We ran r2SCAN+rVV10 on the reaction Ge-O-H* + ZrCl4 → Ge-O-ZrCl3* + HCl (next cycle's ligand exchange; following O-H* + GeCl4 → O-GeCl3* + HCl and then O-GeCl3* + H2O → O-GeCl2(OH)* + HCl and then O-GeCl2(OH)* + H2O → O-GeCl(OH)2* + HCl and then O-GeCl(OH)2* + H2O → O-Ge(OH)3* + HCl; the grafted Ge is bonded to one O of the surface) on α-cristobalite SiO2(101) with a single-silanol density of 4.9 nm⁻² (1.63 nm² cell) and found that its vibrational zero-point contribution to the energy barrier from the adsorbed state is -0.13 eV, its zero-point energy correction to the transition-state energy relative to the separated reactants is -0.12 eV, its zero-point correction to the adsorption energy of the unreacted molecule is 0.00 eV and its ZPE correction to the reaction energy from separated reactants to separated products is -0.13 eV.